Relaxed structures from a DFT study of these cases:
- B on Si's site with added H near the interface of Si3N4 on Si(001)
- B on Si's site near the interface of Si3N4 on Si(001)

They can include metastable forms and reference structures, such as a clean host or a free molecule. Learned potentials proposed many of the starting structures, and made any amorphous part.

A periodic cell (BH18N72Si162, charge +1), relaxed in r2SCAN:
253
Lattice="11.5491 0 0 0 11.5491 0 0.5542 0.4135 28.1478" pbc="T T T"
N 6.855 3.525 0.039
N 11.397 5.039 0.102
Si 6.568 8.949 0.051
N 6.57 10.636 0.131
H 0.097 6.003 0.286
N 4.036 3.957 0.466
N 4.165 0.219 0.571
Si 9.723 0.459 0.803
Si 9.921 4.558 0.989
Si 9.729 8.465 0.971
Si 2.481 3.475 1.15
Si 5.634 3.801 1.221
Si 2.558 11.524 1.241
Si 2.814 7.729 1.326
Si 5.651 11.414 1.415
Si 5.21 7.833 1.547
Si 9.969 2.369 2.223
Si 2.123 5.67 2.347
Si 9.769 6.391 2.382
Si 5.884 5.809 2.514
Si 9.635 10.203 2.483
Si 5.989 1.917 2.581
Si 2.165 9.639 2.578
Si 2.272 1.811 2.704
Si 5.717 9.676 2.932
Si 8.035 2.159 3.725
Si 0.183 6.054 3.704
Si 0.204 2.145 3.789
Si 7.872 6.049 3.775
Si 0.1 9.881 3.768
Si 3.964 5.771 3.89
Si 7.827 9.843 3.952
Si 4.145 1.927 4.06
Si 3.841 9.731 4.222
Si 0.183 4.105 5.109
Si 7.929 4.076 5.115
Si 0.164 7.923 5.144
Si 0.165 0.221 5.194
Si 7.893 0.266 5.224
Si 7.851 7.883 5.244
Si 4.045 3.925 5.301
Si 3.947 7.696 5.321
Si 4.003 0.117 5.496
Si 9.828 4.051 6.513
Si 9.808 0.174 6.599
Si 2.061 4.027 6.562
Si 6.018 4.027 6.556
Si 2.016 7.842 6.614
Si 5.929 7.832 6.6
Si 9.806 7.851 6.556
Si 2.01 0.197 6.689
Si 6.013 0.18 6.683
Si 9.813 2.145 7.913
Si 9.812 5.935 7.937
Si 9.804 9.762 7.949
Si 2.037 2.149 7.983
Si 5.976 2.144 7.974
Si 2.048 5.926 7.957
Si 5.965 5.922 7.957
Si 5.969 9.749 7.97
Si 2.061 9.762 7.974
Si 7.908 2.147 9.309
Si 11.685 2.145 9.347
Si 4.008 2.151 9.287
Si 4.003 5.949 9.278
Si 7.884 5.925 9.309
Si 11.708 5.92 9.34
Si 7.881 9.727 9.335
Si 4.016 9.766 9.298
Si 11.711 9.738 9.353
Si 4.013 0.178 10.581
Si 7.892 0.178 10.587
Si 11.711 0.171 10.622
Si 7.881 4.046 10.727
Si 11.713 4.049 10.747
Si 3.991 4.065 10.673
Si 4.008 7.838 10.688
Si 7.879 7.798 10.725
Si 11.723 7.808 10.744
Si 2.106 0.199 11.947
Si 5.946 0.213 11.904
Si 5.898 4.069 12.041
Si 9.789 11.677 11.959
Si 2.112 4.066 12.097
Si 9.8 4.06 12.105
Si 2.117 7.814 12.116
Si 5.92 7.785 12.073
Si 9.792 7.772 12.106
Si 6.031 9.835 13.216
Si 9.809 2.047 13.282
Si 5.861 2.098 13.309
Si 2.068 9.848 13.308
Si 9.805 9.761 13.329
Si 2.126 2.086 13.351
Si 2.148 5.917 13.598
Si 5.875 5.891 13.562
Si 9.816 5.916 13.603
Si 7.829 2.043 14.521
Si 4.087 9.914 14.496
Si 11.727 2.01 14.622
Si 7.877 9.747 14.665
Si 11.701 9.823 14.696
Si 3.979 2.163 14.825
Si 7.813 5.844 14.91
Si 11.786 5.927 14.997
Si 4.022 5.857 15.125
Si 4.184 8.152 15.94
Si 7.807 11.735 15.892
Si 4.237 11.712 15.971
Si 7.833 3.761 16.08
Si 11.717 3.792 16.105
Si 7.801 7.871 16.134
Si 11.624 11.724 16.059
Si 0.405 8.025 16.203
Si 3.937 3.733 16.642
Si 9.617 0.779 17.232
Si 9.837 8.35 17.175
Si 9.77 3.211 17.268
Si 2.491 8.844 17.346
H 9.616 9.83 17.278
Si 5.951 8.512 17.468
Si 6.035 11.686 17.454
Si 6.146 3.225 17.653
Si 1.699 3.116 17.778
B 1.111 11.547 17.819
N 2.353 10.448 18.084
N 6.088 10.113 18.205
N 1.29 1.493 18.457
N 6.261 1.546 18.472
N 2.849 7.566 18.508
H 6.363 6.594 18.736
H 11.652 7.187 18.695
N 5.716 7.38 18.765
N 11.67 10.751 18.804
N 9.789 4.013 18.875
N 1.326 4.437 18.946
N 6.647 4.337 18.956
H 6.645 10.063 19.058
Si 10.093 11.249 19.3
N 4.012 5.157 19.411
Si 4.195 6.891 19.402
Si 1.371 7.423 19.394
Si 9.56 8.395 19.514
Si 8.222 4.047 19.69
Si 1.525 10.335 19.684
Si 11.321 4.201 19.779
Si 0.663 1.294 20.115
N 9.17 9.948 20.089
Si 6.406 1.719 20.229
Si 5.353 4.353 20.192
Si 2.45 4.945 20.216
N 1.516 8.831 20.423
N 10.579 0.781 20.48
N 7.835 2.596 20.619
N 5.112 2.758 20.718
N 0.451 2.88 20.686
N 1.702 6.415 20.689
H 9.97 1.455 20.929
H 4.059 10.363 20.875
N 1.704 11.593 20.863
N 9.175 7.634 20.982
H 6.251 8.732 20.972
N 8.374 5 21.124
N 4.101 7.258 21.157
N 10.952 5.051 21.287
Si 2.497 7.807 21.442
N 6.008 0.617 21.522
H 6.506 5.847 21.619
Si 8.477 9.232 21.608
N 6.754 9.378 21.579
N 5.737 5.191 21.652
Si 9.579 6.072 21.73
N 3.044 4.458 21.791
N 4.042 10.432 21.894
Si 8.293 3.543 22.018
Si 11.247 3.476 22.069
Si 4.912 1.851 22.187
Si 4.239 5.791 22.201
Si 5.753 10.623 22.279
Si 2.717 11.533 22.276
N 3.213 1.637 22.407
N 9.784 2.761 22.417
H 11.551 8.805 22.525
Si 2.512 3.162 22.829
H 11.048 11.572 22.808
N 11.281 7.952 23.007
N 2.363 8.145 23.04
N 0.833 3.061 23.234
N 9.014 9.526 23.234
N 9.303 6.383 23.452
N 7.984 3.786 23.731
N 5.475 2.052 23.84
N 2.147 10.88 23.831
N 10.924 11.521 23.82
N 8.245 0.933 23.872
Si 9.114 2.41 23.943
N 4.205 6.003 23.915
Si 1.1 7.449 23.893
Si 9.83 8.049 23.86
N 6.086 10.819 23.994
N 1.363 5.812 24.075
H 4.426 7.914 24.239
Si 9.267 11.084 24.2
Si 2.674 9.268 24.284
N 3.104 3.573 24.365
Si 6.61 0.882 24.459
H 0.597 5.303 24.509
Si 8.378 5.302 24.507
N 4.304 8.835 24.654
Si 2.825 5.238 24.753
Si 0.831 11.558 24.788
Si 11.999 2.762 24.855
N 7.044 6.307 24.887
Si 5.484 5.672 25.014
N 10.294 2.51 25.098
Si 4.476 2.821 25.074
N 1.407 8.45 25.285
Si 5.561 9.77 25.275
N 1.311 1.506 25.545
N 10.113 8.389 25.564
N 5.237 4.172 25.791
N 11.951 4.112 25.903
N 8.834 10.829 25.865
N 9.106 4.869 26.032
N 6.593 1.002 26.197
N 11.914 10.72 26.152
N 3.94 1.751 26.319
Si 10.319 3.728 26.272
N 6.994 8.842 26.28
Si 11.685 9.042 26.261
Si 6.772 7.082 26.45
Si 8.831 9.217 26.365
N 2.81 5.367 26.493
N 4.753 10.587 26.505
N 5.187 6.551 26.567
Si 5.044 0.639 26.998
Si 2.321 1.734 26.951
H 4.029 10.052 26.966
Si 8.017 11.933 27.042
Si 4.441 5.091 27.075
Si 1.418 4.595 27.166
H 10.298 3.263 27.657
Si 8.577 5.078 27.698
N 7.788 6.579 27.695
Si 12.013 11.081 27.831
N 9.05 1.331 27.901
N 2.063 3.2 27.94
H 2.989 8.326 28.043
N 11.616 9.247 28.027
N 2.05 11.895 27.998
H 7.75 2.971 28.134
H 8.378 7.306 28.09
N 8.85 8.992 28.071

A periodic cell (BH18N72Si162, charge +1), relaxed in r2SCAN:
253
Lattice="11.5491 0 0 0 11.5491 0 0.5542 0.4135 28.1478" pbc="T T T"
N 6.869 3.521 0.038
Si 6.572 8.941 0.05
N 11.412 5.019 0.095
N 6.568 10.63 0.131
H 0.111 5.987 0.267
N 4.046 3.933 0.47
N 4.168 0.216 0.579
Si 9.724 0.449 0.808
Si 9.934 4.547 0.983
Si 9.727 8.458 0.979
Si 2.488 3.457 1.15
Si 5.648 3.794 1.221
Si 2.56 11.515 1.246
Si 2.821 7.722 1.339
Si 5.656 11.408 1.419
Si 5.218 7.828 1.554
Si 9.975 2.363 2.228
Si 2.131 5.66 2.355
Si 9.776 6.38 2.383
Si 5.892 5.803 2.518
Si 9.638 10.197 2.493
Si 5.998 1.913 2.587
Si 2.171 9.634 2.59
Si 2.276 1.804 2.715
Si 5.724 9.672 2.939
Si 8.042 2.16 3.736
Si 0.189 6.051 3.712
Si 0.207 2.145 3.801
Si 7.879 6.047 3.781
Si 0.104 9.879 3.78
Si 3.973 5.768 3.899
Si 7.831 9.844 3.965
Si 4.154 1.929 4.069
Si 3.849 9.731 4.233
Si 0.185 4.108 5.125
Si 7.933 4.078 5.131
Si 0.168 0.221 5.207
Si 7.897 0.268 5.238
Si 0.169 7.921 5.156
Si 4.053 3.927 5.317
Si 3.955 7.695 5.333
Si 7.856 7.882 5.254
Si 4.01 0.12 5.507
Si 9.829 4.062 6.535
Si 9.811 0.18 6.615
Si 2.066 4.032 6.577
Si 6.026 4.034 6.579
Si 2.024 7.844 6.626
Si 5.936 7.835 6.617
Si 9.81 7.856 6.57
Si 2.016 0.201 6.701
Si 6.018 0.185 6.7
Si 9.811 2.153 7.932
Si 5.979 2.148 7.996
Si 2.04 2.153 7.997
Si 2.055 5.932 7.976
Si 5.971 5.933 7.987
Si 9.808 5.951 7.963
Si 2.069 9.766 7.986
Si 5.975 9.754 7.99
Si 9.806 9.768 7.966
Si 4.008 2.157 9.308
Si 7.911 2.155 9.336
Si 4.007 5.958 9.306
Si 4.02 9.773 9.318
Si 11.687 2.155 9.361
Si 11.712 5.935 9.357
Si 7.887 5.953 9.354
Si 7.886 9.739 9.359
Si 11.718 9.744 9.362
Si 4.019 0.185 10.602
Si 7.885 0.187 10.616
Si 11.72 0.177 10.63
Si 3.995 4.069 10.697
Si 4.013 7.85 10.718
Si 7.87 4.059 10.754
Si 11.717 4.062 10.76
Si 7.866 7.835 10.783
Si 11.733 7.823 10.765
Si 5.946 0.226 11.938
Si 2.104 0.205 11.961
Si 9.805 11.676 11.969
Si 2.111 4.086 12.116
Si 5.896 4.077 12.081
Si 9.805 4.087 12.117
Si 2.121 7.833 12.146
Si 5.901 7.842 12.137
Si 9.812 7.784 12.137
Si 5.843 2.109 13.349
Si 9.774 2.054 13.271
Si 2.092 9.868 13.346
Si 5.94 9.894 13.312
Si 2.159 2.098 13.355
Si 9.778 9.782 13.371
Si 2.148 5.933 13.628
Si 5.871 5.916 13.583
Si 9.814 5.926 13.635
Si 7.831 2.027 14.541
Si 11.739 2.055 14.587
Si 4.024 10.074 14.647
Si 7.846 9.737 14.689
Si 11.735 9.745 14.732
Si 3.991 2.156 14.856
Si 7.806 5.852 14.932
Si 11.785 5.925 15.031
Si 4.024 5.93 15.148
Si 7.781 11.717 15.914
Si 11.335 11.731 15.866
Si 4.129 8.236 15.988
Si 7.868 3.75 16.084
Si 11.745 3.772 16.135
Si 7.768 7.869 16.159
Si 3.84 0.293 16.278
Si 11.851 7.993 16.3
Si 4.015 3.797 16.592
H 9.597 9.787 17.15
Si 9.598 0.707 17.331
Si 9.798 3.167 17.286
Si 9.733 8.3 17.321
Si 2.391 8.784 17.408
Si 5.96 11.711 17.413
Si 5.914 8.541 17.484
Si 1.866 3.206 17.726
Si 6.186 3.22 17.657
B 2.291 11.788 17.778
N 6.054 10.145 18.199
N 2.082 10.408 18.25
N 1.683 1.463 18.43
N 6.286 1.552 18.462
N 2.812 7.498 18.534
H 6.413 6.683 18.823
H 11.624 7.166 18.849
N 5.687 7.392 18.761
N 9.828 3.995 18.87
N 6.676 4.339 18.948
N 1.387 4.445 18.928
H 6.768 10.118 18.938
N 4.049 5.117 19.422
Si 4.203 6.853 19.413
N 11.128 9.871 19.429
Si 9.913 11.119 19.413
Si 1.384 7.351 19.503
Si 9.819 8.685 19.627
Si 8.25 4.063 19.677
Si 11.366 4.217 19.75
Si 1.227 10.171 19.805
Si 0.789 1.317 20.041
N 8.746 10.049 20.133
N 10.664 0.852 20.184
Si 6.435 1.686 20.225
Si 5.395 4.313 20.193
Si 2.504 4.891 20.243
H 10.052 1.632 20.401
N 1.652 8.744 20.518
N 7.854 2.606 20.604
N 0.518 2.876 20.633
N 5.132 2.714 20.707
N 1.763 6.335 20.769
N 1.578 11.523 20.849
H 4.016 10.261 20.876
N 9.308 7.735 20.993
H 6.132 8.652 21.049
N 8.425 5.03 21.094
N 4.164 7.182 21.185
N 10.988 5.034 21.26
N 6.008 0.556 21.502
Si 2.582 7.728 21.518
H 6.54 5.807 21.615
Si 8.355 9.19 21.62
N 5.8 5.119 21.665
Si 9.631 6.126 21.692
N 6.63 9.206 21.745
N 3.107 4.38 21.8
N 4.002 10.396 21.889
Si 11.274 3.447 22.031
Si 8.33 3.565 21.995
Si 4.908 1.793 22.161
Si 4.3 5.713 22.215
Si 5.715 10.566 22.3
Si 2.672 11.471 22.254
N 3.193 1.574 22.354
N 9.809 2.74 22.373
H 11.6 8.783 22.529
Si 2.529 3.106 22.828
H 11.049 11.534 22.811
N 11.317 7.956 23.044
N 2.412 8.081 23.103
N 0.846 3.022 23.206
N 8.979 9.517 23.24
N 9.319 6.39 23.425
N 8.02 3.786 23.702
N 5.46 2.024 23.818
Si 9.834 8.062 23.844
N 2.119 10.834 23.82
N 10.91 11.498 23.82
N 8.24 0.925 23.859
Si 9.13 2.39 23.903
N 4.233 5.945 23.918
Si 1.117 7.42 23.932
N 6.067 10.813 24.006
N 1.375 5.777 24.079
H 4.451 7.91 24.242
Si 9.244 11.062 24.188
Si 2.684 9.237 24.32
N 3.102 3.523 24.368
Si 6.606 0.871 24.451
H 0.612 5.263 24.512
Si 8.408 5.303 24.483
Si 2.84 5.196 24.747
N 4.316 8.813 24.688
Si 12.009 2.736 24.836
Si 0.816 11.53 24.787
N 7.062 6.285 24.885
Si 5.511 5.631 25.02
N 10.303 2.497 25.067
Si 4.482 2.787 25.071
N 1.418 8.422 25.325
Si 5.572 9.758 25.291
N 1.312 1.478 25.536
N 10.114 8.383 25.563
N 5.252 4.131 25.792
N 11.965 4.078 25.895
N 8.826 10.823 25.864
N 9.125 4.86 26.016
N 6.593 0.997 26.193
N 11.909 10.702 26.159
N 3.94 1.723 26.317
Si 10.326 3.706 26.251
N 6.998 8.828 26.286
Si 11.681 9.024 26.272
Si 6.787 7.063 26.445
Si 8.835 9.211 26.364
N 2.826 5.33 26.486
N 4.762 10.569 26.525
N 5.209 6.511 26.568
Si 2.321 1.709 26.946
Si 5.05 0.624 27.005
H 4.051 10.027 26.999
Si 8.017 11.927 27.039
Si 4.455 5.056 27.073
Si 1.429 4.568 27.16
H 10.291 3.24 27.635
Si 8.596 5.067 27.685
N 7.808 6.57 27.69
Si 12.013 11.066 27.837
N 9.051 1.319 27.905
N 2.069 3.176 27.941
N 11.617 9.235 28.039
N 2.051 11.877 28.004
H 7.76 2.965 28.131
H 8.398 7.299 28.081
H 2.993 8.32 28.057
N 8.854 8.99 28.073

A periodic cell (BH18N72Si162, charge +2, net moment 1 μB), relaxed in r2SCAN:
253
Lattice="11.5491 0 0 0 11.5491 0 0.5542 0.4135 28.1478" pbc="T T T"
N 6.874 3.524 0.038
Si 6.571 8.944 0.04
N 11.421 5.008 0.109
N 6.581 10.635 0.139
H 0.102 5.985 0.257
N 4.047 3.925 0.47
N 4.17 0.214 0.582
Si 9.737 0.434 0.807
Si 9.935 4.539 0.974
Si 9.728 8.453 0.961
Si 2.491 3.447 1.144
Si 5.649 3.793 1.218
Si 2.562 11.516 1.244
Si 2.821 7.721 1.335
Si 5.659 11.408 1.419
Si 5.22 7.829 1.548
Si 9.97 2.352 2.246
Si 2.134 5.66 2.356
Si 9.773 6.377 2.392
Si 5.889 5.803 2.515
Si 9.643 10.168 2.512
Si 5.999 1.913 2.591
Si 2.17 9.629 2.594
Si 2.276 1.804 2.722
Si 5.721 9.666 2.941
Si 8.037 2.159 3.747
Si 0.191 6.044 3.708
Si 0.211 2.142 3.806
Si 7.876 6.046 3.781
Si 0.107 9.877 3.786
Si 3.974 5.766 3.9
Si 7.821 9.851 3.971
Si 4.155 1.93 4.07
Si 3.844 9.737 4.235
Si 0.183 4.108 5.134
Si 7.931 4.08 5.138
Si 0.166 0.22 5.218
Si 7.897 0.27 5.25
Si 0.167 7.916 5.163
Si 4.051 3.927 5.322
Si 3.96 7.692 5.333
Si 7.856 7.88 5.259
Si 4.011 0.119 5.513
Si 9.828 4.063 6.54
Si 9.81 0.181 6.624
Si 2.067 4.032 6.581
Si 6.025 4.035 6.583
Si 2.025 7.848 6.625
Si 5.935 7.839 6.62
Si 9.807 7.859 6.573
Si 2.015 0.203 6.705
Si 6.016 0.186 6.707
Si 9.81 2.154 7.939
Si 5.978 2.149 8.001
Si 2.04 2.154 8.002
Si 2.058 5.934 7.977
Si 5.969 5.933 7.988
Si 9.807 5.951 7.967
Si 2.073 9.768 7.989
Si 5.975 9.755 7.995
Si 9.807 9.769 7.972
Si 4.007 2.159 9.31
Si 7.909 2.158 9.34
Si 4.007 5.963 9.308
Si 4.02 9.773 9.321
Si 11.687 2.157 9.364
Si 11.713 5.941 9.356
Si 7.885 5.956 9.354
Si 7.886 9.74 9.362
Si 11.718 9.745 9.364
Si 4.02 0.187 10.603
Si 7.886 0.187 10.618
Si 11.722 0.179 10.631
Si 3.995 4.072 10.697
Si 4.013 7.852 10.72
Si 7.868 4.062 10.754
Si 11.719 4.066 10.758
Si 7.866 7.835 10.782
Si 11.736 7.826 10.766
Si 5.945 0.228 11.939
Si 2.105 0.206 11.961
Si 9.804 11.678 11.968
Si 2.111 4.089 12.117
Si 5.895 4.081 12.08
Si 9.805 4.093 12.114
Si 2.122 7.836 12.149
Si 5.902 7.844 12.138
Si 9.812 7.786 12.135
Si 5.843 2.112 13.347
Si 9.777 2.059 13.268
Si 2.094 9.872 13.347
Si 5.941 9.895 13.312
Si 2.162 2.099 13.354
Si 9.779 9.782 13.368
Si 2.15 5.936 13.628
Si 5.871 5.919 13.583
Si 9.816 5.928 13.633
Si 7.833 2.031 14.538
Si 11.741 2.061 14.584
Si 4.025 10.076 14.648
Si 7.847 9.738 14.687
Si 11.734 9.745 14.731
Si 3.994 2.159 14.855
Si 7.806 5.854 14.931
Si 11.786 5.928 15.031
Si 4.025 5.932 15.149
Si 7.786 11.72 15.91
Si 11.316 11.734 15.854
Si 4.131 8.237 15.987
Si 7.869 3.753 16.082
Si 11.746 3.776 16.134
Si 7.77 7.87 16.156
Si 3.846 0.295 16.279
Si 11.853 7.996 16.3
Si 4.015 3.798 16.591
H 9.598 9.789 17.145
Si 9.598 0.713 17.335
Si 9.799 3.172 17.285
Si 9.734 8.302 17.319
Si 2.394 8.786 17.408
Si 5.965 11.712 17.413
Si 5.916 8.541 17.483
Si 1.867 3.206 17.726
Si 6.187 3.22 17.657
B 2.297 11.79 17.782
N 6.059 10.146 18.196
N 2.082 10.409 18.247
N 1.685 1.463 18.428
N 6.289 1.553 18.46
N 2.814 7.498 18.531
H 6.416 6.683 18.821
H 11.625 7.167 18.846
N 5.688 7.39 18.758
N 9.829 3.996 18.868
N 6.676 4.339 18.947
N 1.388 4.444 18.927
H 6.769 10.118 18.939
N 4.05 5.116 19.422
Si 4.205 6.853 19.411
N 11.128 9.871 19.429
Si 9.914 11.119 19.415
Si 1.385 7.35 19.5
Si 9.819 8.687 19.626
Si 8.251 4.064 19.675
Si 11.367 4.218 19.749
Si 1.227 10.172 19.804
Si 0.789 1.318 20.04
N 8.746 10.051 20.131
N 10.664 0.855 20.183
Si 6.436 1.686 20.224
Si 5.396 4.313 20.192
Si 2.505 4.89 20.242
H 10.052 1.635 20.399
N 1.654 8.744 20.516
N 7.854 2.607 20.603
N 0.52 2.877 20.634
N 5.132 2.714 20.705
N 1.764 6.335 20.767
N 1.577 11.524 20.848
H 4.013 10.25 20.88
N 9.308 7.737 20.992
N 8.424 5.031 21.092
H 6.126 8.643 21.06
N 4.167 7.182 21.183
N 10.989 5.035 21.26
N 6.009 0.556 21.503
Si 2.584 7.727 21.514
H 6.538 5.809 21.614
Si 8.353 9.19 21.616
N 5.8 5.117 21.667
Si 9.631 6.126 21.688
N 6.629 9.205 21.746
N 3.105 4.38 21.802
N 4.002 10.394 21.891
Si 11.273 3.45 22.031
Si 8.328 3.568 21.992
Si 4.907 1.793 22.158
Si 4.3 5.712 22.214
Si 5.714 10.566 22.297
Si 2.672 11.472 22.251
N 3.192 1.573 22.355
N 9.807 2.744 22.374
H 11.601 8.774 22.514
Si 2.526 3.106 22.828
H 11.051 11.535 22.81
N 11.317 7.956 23.041
N 2.414 8.077 23.101
N 0.843 3.023 23.21
N 8.978 9.518 23.238
N 9.316 6.393 23.421
N 8.017 3.788 23.702
N 5.46 2.024 23.818
Si 9.833 8.062 23.836
N 2.118 10.833 23.82
N 10.91 11.5 23.819
N 8.24 0.925 23.859
Si 9.126 2.392 23.9
N 4.231 5.944 23.919
Si 1.116 7.417 23.926
N 6.066 10.815 24.007
N 1.372 5.775 24.083
H 4.45 7.91 24.246
Si 9.244 11.063 24.181
Si 2.683 9.235 24.314
Si 6.606 0.871 24.446
N 3.099 3.521 24.37
H 0.605 5.261 24.505
Si 8.405 5.308 24.476
Si 2.838 5.194 24.745
N 4.314 8.813 24.693
Si 12.004 2.732 24.837
Si 0.816 11.527 24.783
N 7.059 6.288 24.886
Si 5.509 5.631 25.018
N 10.296 2.495 25.072
Si 4.482 2.786 25.067
N 1.419 8.418 25.321
Si 5.569 9.76 25.288
N 1.308 1.474 25.539
N 10.114 8.38 25.56
N 5.253 4.129 25.793
N 11.958 4.072 25.906
N 8.831 10.825 25.862
N 9.123 4.869 26.012
N 6.598 0.997 26.194
Si 10.318 3.71 26.246
N 11.909 10.697 26.157
N 3.942 1.72 26.317
N 6.999 8.83 26.288
Si 11.681 9.018 26.261
Si 6.784 7.064 26.444
Si 8.836 9.211 26.355
N 2.826 5.326 26.488
N 4.773 10.565 26.535
N 5.207 6.509 26.573
Si 2.322 1.705 26.94
Si 5.054 0.624 27.002
H 4.045 10.031 26.991
Si 8.022 11.924 27.03
Si 4.455 5.052 27.07
Si 1.431 4.562 27.16
H 10.252 3.251 27.638
Si 8.593 5.074 27.677
N 7.802 6.574 27.695
Si 12.023 11.05 27.832
N 9.06 1.304 27.918
N 2.071 3.169 27.943
N 11.623 9.225 28.035
N 2.05 11.876 28.007
H 7.753 2.967 28.118
H 8.397 7.301 28.081
H 2.989 8.317 28.054
N 8.857 8.993 28.069
